Crystal, Space group, System, Functional, Remark, Result, experiment
CrO4ScZn, Imma, "neutral zinc-site vacancy, 28-site supercell", PBEsol, -, cell spin magnetic moment 0.003 μB; largest single-site spin moment (m_max) 2.022 μB, -
(001) MoPtTi3 surface, Cmcm, film thickness 4.4 Å, PBEsol, -, electronic DOS in a window of about ±0.2 eV centered on the Fermi energy 1.065 states/eV per atom, -
AsP, -, "germanium at the arsenic position in a sheet, 12.5% Ge-doped", r2SCAN, -, thickness d from the bottommost to the topmost atom 1.516 angstrom; mean dopant–neighbour distance over the 3 closest atoms 2.385 angstrom; ΔA_atom/A_atom 1.580 %, -
AgCuLi2O4Sr2, C2, -, HSE06, -, volume per atom 14.7 Å3/atom, -
(100) Ir8Nb surface, I4/mmm, film thickness 8.2 Å, TM, doubtful: it includes the strain energy of another functional's geometry, surface energy per unit area 3.64 J m⁻², -
CsRbAuP, Ama2, "(010) surface, 19.0 Å film", HSE06, -, E_vac − E_CBM 1.88 eV, -
ordered In1.5Al0.5O3, P-6m2, "nitrogen at the oxygen position (next to 4 In), 1-in-18 replacement", MACE-MPA-0 (machine-learned potential), -, ΔE_sub 4.24 eV, -
AlCoCu5, I4mm, -, PBEsol, -, lowest Γ-point phonon frequency excluding acoustic modes (imaginary reported as negative) 88.05 cm⁻¹, -
B-Nb2O5, C2/c, "Y substituting for Nb, 1 in 8", HSE06, doubtful, calculated width of the largest electronic gap close to EF 1.628 eV, "undoped Nb2O5 (orthorhombic, Pbam): band gap = 3.5 eV"
(100) Ag2BaBi2 surface, P4/nmm, film thickness 7.4 Å, optB88-vdW, doubtful: it includes the strain energy of another functional's geometry, surface energy per unit area 0.58 J m⁻², -
BiAs2S4, P1, "Te substituting for Bi (site 1 of 2), 1 in 4", PBEsol, -, calculated gap between the highest occupied and lowest unoccupied levels 0.000 eV, -
Hf2Ni2GaBi, I-42d, -, r²SCAN+rVV10, -, calculated minimum direct band gap 0.475 eV, -
N4TaTi2Zr, P2/m, "fluorine at the nitrogen position (next to 2 Ta, 3 Ti and 1 Zr), 1-in-16 replacement", SevenNet-0 (machine-learned potential), -, ΔE_sub -0.24 eV, -
Cu7P, Fm-3m, "neutral P vacancy, 32-atom cell, Cu-rich", PBEsol, -, defect formation energy 1.08 eV, -
ordered In0.125Ga0.75Al0.125Sb, P1, "neutral antimony-site vacancy (site 3 of 8), 32-atom supercell, referenced to the pure elements", PET-MAD-S 1.6+D3(BJ) (machine-learned potential), -, defect formation energy 3.07 eV, -
Sr2Zn2As3, C2/m, "Hg substituting for Zn (site 1 of 2), 1 in 12", r2SCAN, -, lattice constant a 16.33 angstrom; lattice constant b 4.304 angstrom; lattice parameter c 12.00 angstrom; mean dopant–neighbour distance over the 4 closest atoms 2.736 angstrom; relative change in volume per atom 0.915 %, -
Ag3AlCa2Ga4, P-4m2, "neutral aluminum-on-calcium antisite defect, 30-site supercell", r2SCAN, -, electronic DOS in a window of about ±0.4 eV centered on the Fermi energy 0.383 states/eV per atom, -
F6Fr2KNi, I4/mmm, -, EV93, -, calculated width of the largest electronic gap close to EF 0.547 eV; calculated gap between the highest occupied and lowest unoccupied levels 0.431 eV, -
Zr9Mo4O3, P63/mmc, -, r2SCAN, -, lattice constant a 8.652 angstrom; lattice parameter c 8.495 angstrom, -
Bi2Cd, I4122, "gallium at the cadmium position, 1-in-8 replacement", r²SCAN+SOC, -, electronic DOS in a window of about ±0.4 eV centered on the Fermi energy 0.219 states/eV per atom, -
MgTe4Y2, I41/amd, "selenium at the tellurium position, 1-in-16 replacement", PET-OMat-S (machine-learned potential), -, ΔE_sub -0.69 eV, -
pyrochlore iridate Ir2Lu2O7, -, "neutral lutetium-on-iridium antisite defect, 44-site supercell", r2SCAN, -, electronic DOS in a window of about ±0.4 eV centered on the Fermi energy 0.414 states/eV per atom, -
(0001) Ba3CaSr3 surface, P63/m, film thickness 6.9 Å, vdW-DF-cx, doubtful: it includes the strain energy of another functional's geometry, surface energy per unit area 0.51 J m⁻², -
(111) fcc Co surface, -, film thickness 6.0 Å, PBEsol+SOC, -, surface energy per unit area 2.53 J m⁻², "Co (Fm-3m): mean surface energy = 1.95 J/m² (solid-vapour, near melting point)"
(11-20) ordered Cd0.6Zn0.4Se0.2Te0.8 surface, R3m, film thickness 8.8 Å, HSE06, -, ionization potential (IP) 5.85 eV, -
Al2AsGa4Sb5, P1, -, M08-HX, -, calculated width of the largest electronic gap close to EF 2.755 eV; calculated gap between the highest occupied and lowest unoccupied levels 2.755 eV, -
(101) Ag2I4Te surface, I4/m, film thickness 11.0 Å, SCAN+rVV10, -, calculated energy gap 1.73 eV, -
AlAs2B, P1, "neutral aluminum-on-boron antisite defect (site 1 of 3), 24-site supercell", DSH, -, calculated width of the largest electronic gap close to EF 1.390 eV; calculated gap between the highest occupied and lowest unoccupied levels 1.390 eV, -
(11-20) Au2BaLaSn2 surface, P-3m1, film thickness 9.6 Å, r2SCAN, -, average nearest-neighbour interatomic distance 2.929 angstrom; z_max − z_min of the slab's atomic positions 7.669 angstrom; minimum nearest-neighbour distance 2.688 angstrom, -
GeNiPd, P4/nmm, "bismuth at the nickel position, 1-in-8 replacement", HSE06, -, ΔE_sub 5.00 eV, -
(100) Cs2SnTe4Zn surface, I-42m, film thickness 4.5 Å, PBEsol, -, E_vac − E_CBM 3.65 eV, -
BaH4O2Br2, C2/c, -, HSE06, -, calculated energy gap 5.67 eV, -